First-principles data

Compound, Space group, Method, Absorption cross section per unit volume of a small sphere in water from 400 to 700 nm [μm²/μm³], Absorption cross section per unit volume of a small sphere in water from 700 to 1350 nm [μm²/μm³]
SnNbTe2, P-6m2, r²SCAN+rVV10, 14, 6.2
In3 Ta1 Zr12, P4/mmm, r2SCAN meta-GGA, 15, 4.3
Ti2CAs, R3m, r2SCAN meta-GGA, 13, 5.6
In14SnBi, P4/mmm, r2SCAN meta-GGA, 4.5, 1.2
Sc5Pd3, P63/mcm, r2SCAN meta-GGA, 22, 5.3
Cu2 Mn1 S4 Zn1, I4̄2m, r2SCAN meta-GGA, 6.5, 30
Ni2RhCu, I4/mmm, r2SCAN meta-GGA, 13, 2.8
Ca1 La1 Pt1, Amm2, r2SCAN meta-GGA, 28, 7.2